DFT results

Calculations on the (10-10) surface plane of LaIr2PdAl4 (R-3m, #166) (slab thickness = 4.9 Å) with DFT-PBEsol yield a WF of 3.83 eV.